Computed values

r2SCAN+rVV10 predicts that the reaction Si3H8 → SiH(SiH3)2* + H* on bare Si(100), with buckled dimers (p(2×2)) (1.18 nm² cell) (remark: this method missed its lab check on barriers; a lower path may exist; an unconfirmed saddle; the saddle may be that of another motion) has an activation energy Ea referenced to the adsorbed state of 0.09 eV and a saddle-point energy relative to the isolated reactants of -0.68 eV.
optB88-vdW//r2SCAN+rVV10 predicts that the reaction O-H* + HfCp2Me2 → O-Hf(C5H5)2Me* + CH4 (HfCp2Me2 = bis(cyclopentadienyl)dimethylhafnium) on amorphous SiO2 with 4.1 OH per nm² (1.45 nm² cell) (remark: r2SCAN+rVV10 missed its lab check on barriers; a lower path may exist; one patch of a glass that a learned potential made; the slab has a lower form) has an activation energy Ea referenced to the adsorbed state of 0.38 eV and a saddle-point energy relative to the isolated reactants of -1.05 eV.